Computed values

[r²SCAN+U] bismuth manganese gallium oxide (BiMnGaO5) (space group Pbam): single-crystal elastic constant C44 = 63.0 GPa, single-crystal elastic constant C55 = 88.7 GPa, single-crystal elastic constant C66 = 84.4 GPa
[r²SCAN] Sc4Mg5Pd2 (space group P2/m): single-crystal elastic constant C46 = -2.4 GPa
[r²SCAN] Sc4Ga3Al (space group Pmm2): single-crystal elastic constant C44 = 48.9 GPa, single-crystal elastic constant C55 = 42.5 GPa, single-crystal elastic constant C66 = 86.4 GPa
[r²SCAN+rVV10] barium aluminum tin sulfide (BaAl2SnS6) (space group C2/c): single-crystal elastic constant C44 = 30.1 GPa, single-crystal elastic constant C55 = 28.3 GPa, single-crystal elastic constant C66 = 17.3 GPa, single-crystal elastic constant C15 = 2.8 GPa, single-crystal elastic constant C25 = 6.2 GPa, single-crystal elastic constant C35 = -6.8 GPa
[r²SCAN] BaRh5P2 (space group Immm): single-crystal elastic constant C44 = 37.9 GPa, single-crystal elastic constant C55 = 107 GPa, single-crystal elastic constant C66 = 67.1 GPa
[r²SCAN] La-Au-Zn compound La6AuZn5 (space group Immm): single-crystal elastic constant C44 = 30.7 GPa, single-crystal elastic constant C55 = 17.5 GPa, single-crystal elastic constant C66 = 34.1 GPa
[r²SCAN+rVV10] bismuth molybdenum sulfide (BiMoS) (space group C2/m): single-crystal elastic constant C46 = -5.0 GPa
[r²SCAN] calcium bismuth tin oxide (CaBi2SnO6) (space group R3): single-crystal elastic constant C11 = 148 GPa, single-crystal elastic constant C12 = 105 GPa, single-crystal elastic constant C13 = 35.7 GPa, single-crystal elastic constant C33 = 98.8 GPa, single-crystal elastic constant C44 = 31.3 GPa, single-crystal elastic constant C14 = 6.2 GPa